a free-standing (-111) film of 6 cation layers cut from monoclinic (P21/c) ZrO2, bare, doped with 1 Ta for Zr and 1 N for O per 44 Å² cell, dopants in the middle layers; r²SCAN+rVV10 (remark: not checked against measurements); average effective coordination number of Ta: 6.2; average Ta bond length: 2.053 Å; average Bader charge of Ta: 2.88 e; average cation coordination of N: 4; average N bond length: 2.170 Å; average Bader charge of N: -1.63 e